formula, case, method, remark, result
"C₂H₅(ads) → C₂H₄(ads) + H(ads) on HfSi(210) (Si termination, b < c < a setting)", -, rev-vdW-DF2, this method missed its lab check, "forward barrier Ea,fwd, referenced to the adsorbed reactant 0.43 eV"
H elimination from cyclo[C(CH₂CH₃)CH₂CH₂CHCH]* giving EtCpH* + H* on Rh(100), EtCpH: 1-ethylcyclopentadiene, r2SCAN+rVV10//rev-vdW-DF2, the same calculation in rev-vdW-DF2 missed its lab check, "forward barrier Ea,fwd, referenced to the adsorbed reactant 0.09 eV"
reaction Cu(Me-amd)* → Cu* + Me-amd* on Al-terminated θ-CuAl2(001), "Me-amd: N,N'-dimethylacetamidinate", optB88-vdW//rev-vdW-DF2, the same calculation in rev-vdW-DF2 missed its lab check; the saddle has no imaginary mode on a rigid slab, "forward barrier Ea,fwd, referenced to the adsorbed reactant 0.21 eV; Ea,app (from the gas-phase reactant) -4.27 eV"
the reaction Ir(MeCp)(cod)* → Ir(cyclo[CCH2CH2CHCHCH2CH2CH])(MeCp)* + H* on Ir(211) precovered with 1.1 (MeCp) per nm², "1.82 nm² cell, cod: 1,5-cyclooctadiene", r2SCAN+rVV10//rev-vdW-DF2, "the same calculation in rev-vdW-DF2 missed its lab check on clean surfaces' barriers; an adsorbate's ring lies on the surface, and has nearly left its metal", "forward barrier Ea,fwd, referenced to the adsorbed reactant 0.11 eV"
reaction Ru(Me-amd)2(CO)2* → Ru(Me-amd)(CO)2* + Me-amd* on Ru(0001), "Me-amd: N,N'-dimethylacetamidinate", rev-vdW-DF2, this method missed its lab check; DFT didn't follow the whole path, "forward barrier Ea,fwd, referenced to the adsorbed reactant 0.33 eV; Ea,app (from the gas-phase reactant) -4.39 eV"
TiI₂* → TiI* + I* on Si/Ti-terminated Ti₅Si₃(0001), -, r2SCAN+rVV10//rev-vdW-DF2, "the same calculation in rev-vdW-DF2 missed its lab check; run without spin, with rev-vdW-DF2's change with spin added", "forward barrier Ea,fwd, referenced to the adsorbed reactant 0.06 eV"
SiH₃CH₃* → SiH₂CH₃* + H* on Co/Si-terminated CoSi(100) with 3.2 Me-amd per nm², "1.56 nm² cell, Me-amd: N,N'-dimethylacetamidinate", optB88-vdW//rev-vdW-DF2, the same calculation in rev-vdW-DF2 missed its lab check on clean surfaces' barriers; it may split as it lands; the layer has a lower arrangement that the search missed, "forward barrier Ea,fwd, referenced to the adsorbed reactant 0.74 eV"
reaction Co(EtCp)2* → Co(cyclo[C(CHCH3)CHCHCHCH])(EtCp)* + H* on Si-terminated CoSi2(111) precovered with 8.1 H per nm², cell cross-section 1.49 nm^2, r2SCAN+rVV10//rev-vdW-DF2, the same calculation in rev-vdW-DF2 missed its lab check on clean surfaces' barriers; the layer has a lower arrangement that the search missed, "forward barrier Ea,fwd, referenced to the adsorbed reactant 1.24 eV"
"MoOCl₄(ads) → MoOCl₃(ads) + Cl(ads) on Si-terminated Mo₃Si(110), N(CH₃)₂-precovered at 3.0 nm⁻²", cell cross-section 1.35 nm^2, RPBE//rev-vdW-DF2, "the layer rearranges into a higher form than its reference, and a lower one may exist", "forward barrier Ea,fwd, referenced to the adsorbed reactant 0.39 eV; Ea,app (from the gas-phase reactant) -0.42 eV; ΔEa,app (covered − clean), with gas-phase reference states 1.20 eV"
"loss of one Cl atom from adsorbed MoOCl₄ to the Mo(321) surface, leaving MoOCl₃* and Cl*, at an aluminum precoverage of 5.4 atoms per nm²", cell cross-section 1.11 nm^2, r2SCAN+rVV10//rev-vdW-DF2, the same calculation in rev-vdW-DF2 missed its lab check on clean surfaces' barriers; an adsorbed state may be short-lived; it may split as it lands, "forward barrier Ea,fwd, referenced to the adsorbed reactant 0.01 eV"
CO decomposition (CO* → C* + O*) on Si-terminated NiSi₂(111) predosed with 15.6 Si per nm², cell cross-section 1.15 nm^2, rev-vdW-DF2, "this method missed its lab check on clean surfaces' barriers; the barrier may be too high, as the path starts above the reactants' lowest state; the surface itself rearranges", "forward barrier Ea,fwd, referenced to the adsorbed reactant 0.82 eV; Ea,app (from the gas-phase reactant) 0.72 eV"
the reaction SiCl4* → SiCl3* + Cl* on Si-terminated tetragonal WSi2(112) precovered with 9.6 CO per nm², 1.24 nm² cell, rev-vdW-DF2, "this method missed its lab check on clean surfaces' barriers; the surface itself rearranges; the layer rearranges into a lower form than its reference; the layer has a lower arrangement that the search missed; the barrier may be too high, as the path starts above the reactants' lowest state; counts from the reactant's rearranged layer; the top may be too high, as its layer is in a higher form than the reactant's; the search may have missed a lower arrangement of the layer; may include a further rebuilding of the surface; the layer is metastable; the barrier may be too low, as DFT didn't follow the whole path", "forward barrier Ea,fwd, referenced to the adsorbed reactant 1.72 eV"
the reaction AlCpCl2* → AlCl2* + (Cp)* on Al-terminated D023-ZrAl3(110), -, RPBE//rev-vdW-DF2, -, "forward barrier Ea,fwd, referenced to the adsorbed reactant 0.31 eV; Ea,app (from the gas-phase reactant) -0.77 eV"
the reaction CHCCHC* → CCHCC* + H* on Al/Ru-terminated RuAl(110), -, RPBE//rev-vdW-DF2, -, "forward barrier Ea,fwd, referenced to the adsorbed reactant 0.85 eV"
reaction Al(CH3CH(CH2)CH3)3* → Al(CH3CH(CH2)CH3)2* + CH3CH(CH2)CH3* on Al/Ni-terminated NiAl(110) precovered with 1.2 acac per nm², "1.64 nm² cell, acac: acetylacetonate", rev-vdW-DF2, this method missed its lab check on clean surfaces' barriers; the saddle has no imaginary mode on a rigid slab, "forward barrier Ea,fwd, referenced to the adsorbed reactant 0.23 eV; Ea,app (from the gas-phase reactant) -1.08 eV"
CH₃F* → CH₃* + F* on Hf/N-terminated HfN(100), -, rev-vdW-DF2, this method missed its lab check; a structure isn't fully relaxed, "forward barrier Ea,fwd, referenced to the adsorbed reactant 0.33 eV; Ea,app (from the gas-phase reactant) -0.14 eV"
SiHBr₂* → SiBr₂* + H* on the Mo/Si-terminated (110) surface of tetragonal MoSi₂, -, optB88-vdW//rev-vdW-DF2, the same calculation in rev-vdW-DF2 missed its lab check, "forward barrier Ea,fwd, referenced to the adsorbed reactant 0.75 eV"
the reaction Ti(C6H6)2* → Ti(C6H6)* + C6H6* on Si-terminated C54-TiSi2(111) precovered with 5.5 I per nm², 1.82 nm² cell, rev-vdW-DF2, this method missed its lab check on clean surfaces' barriers; DFT didn't follow the whole path, "forward barrier Ea,fwd, referenced to the adsorbed reactant 0.36 eV; Ea,app (from the gas-phase reactant) -0.81 eV"
SiCl₃F* → SiCl₂F* + Cl* on the Ni/Si-terminated NiSi(010) surface (lattice parameters b < a < c), -, r2SCAN+rVV10//rev-vdW-DF2, the same calculation in rev-vdW-DF2 missed its lab check, "forward barrier Ea,fwd, referenced to the adsorbed reactant 0.62 eV; Ea,app (from the gas-phase reactant) 0.18 eV"
"CH₂NH* → CH₂N* + H* step on the (001) face of Al/Cu-terminated η2-CuAl, indexed with b < c < a", -, r2SCAN+rVV10//rev-vdW-DF2, the same calculation in rev-vdW-DF2 missed its lab check, "forward barrier Ea,fwd, referenced to the adsorbed reactant 2.03 eV; Ea,app (from the gas-phase reactant) -0.17 eV"